Calculated properties

Q: What does DFT (r2SCAN) give for a two-dimensional (2D) nanosheet of MgO?
A: The electron affinity is 1.65 eV.

Task: estimate the HSE06@PBE result for hexagonal WMo₃Se₈ (space group P6̄m2).
Answer: calculated smallest direct gap 1.941 eV

Task: estimate the DFT-PBE result for layered LiNiO₂ (space group R3̄m) (biaxially strained by +0.75% in the (0001) plane) (remark: doubtful: the average over energy may be far from the value at the Fermi level itself, and can even change the other way).
Answer: density of states within about 0.2 eV of the Fermi level 0.611 states/eV per atom

Q: What does WC give for YReRu2Si2 (space group Cmmm)?
A: The density of states within about 0.2 eV of the Fermi level is 0.823 states/eV per atom.